Q: What does DFT (r2SCAN) give for Sc2RuB6 (space group Pbam)?
A: The 3d orbital population per Sc atom (occupied states) is 1.8, the scandium 3d band centre (filled states only, Fermi level at zero) is -3.55 eV, the 4d orbital population per Ru atom (occupied states) is 7.0, the ruthenium 4d band centre (filled states only, Fermi level at zero) is -3.69 eV, the 2p orbital population per B atom (occupied states) is 2.6 and the boron 2p band centre (filled states only, Fermi level at zero) is -4.82 eV.